Simulation summary

Ti6Nb2Al (space group C2/m) | DFT (r2SCAN) | absorption cross section per unit volume of a small sphere in water from 400 to 700 nm 13 μm²/μm³ | absorption cross section per unit volume of a small sphere in water from 700 to 1350 nm 4.1 μm²/μm³
Ti3Ac4LiO12 (space group P-1, no. 2) | r²SCAN+U | splitting between the top valence band and the next same-spin band 2.50 eV
Rh6NbSc (space group P-6m2, no. 187) | DFT (r2SCAN) | perceptual lightness L* 83 | a* coordinate in CIELAB color space -2 | b* (CIELAB color) -2 | chroma in the CIE L*a*b* colour space 3
Cd3Ag3Y2 (space group R3m, no. 160) | DFT (r2SCAN) | volume per atom 21.3 Å3/atom
Co2Sc2Si2C (space group C2/m, no. 12) | DFT (r2SCAN) | interband ε_2 averaged over 800–2500 nm 34
PdSi3As2 (space group P1, no. 1) | DFT (r2SCAN) | Re(ε) at 633 nm 18 | imaginary part of the dielectric constant at a wavelength of 633 nm 21
C6H2O2Br4 (space group P2_1/c, no. 14) | r²SCAN+rVV10 | hole effective mass along the b axis 2.2 m_e | hole effective mass at 2° from the a axis 8.9 m_e | hole effective mass at 2° from the c* axis 33 m_e
AcY2K3O6 (space group C2/m, no. 12) | DFT (r2SCAN) | energy offset between the first and second valence bands 0.07 eV